crystal & space group & functional & result \\
\hline
TaZrSb & #139 & r²SCAN & crystal density 10.35 g cm⁻³; E$_{hull}$ (compound itself excluded from the hull) 13 meV/atom; atomization energy per atom 5.94 eV atom⁻¹; DOS at E$_F$ 0.45 per eV per atom \\
Zr$_7$O$_8$N$_4$ & #1 & r²SCAN & net magnetic moment μ 0.00 Bohr magnetons per atom \\
Zr$_6$N$_5$ & #12 & r²SCAN & shear modulus G 123 GPa; elastic modulus 313 GPa \\
Rb3Au3I8 & C2/c & r2SCAN+rVV10 & cell volume per atom 38.6 Å^3/atom \\